Within HSE06, a complex of a H interstitial and a H interstitial in h-boron nitride (P63/mmc) (at the measured lattice, charge +1, spin 1/2, about Cs symmetry, nucleus: B with 3 N at 1.44 to 1.45 Å, 3.03 Å from the atom with the most spin, mean of 2 alike) (remark: this charge is never the stable one; in a test radical the isotropic part was over 25% off the all-electron value) is found to have an isotropic ¹¹B hyperfine coupling a of -5.42 MHz and an axial ¹¹B hyperfine coupling b (A∥ = a + 2b) of 0.97 MHz.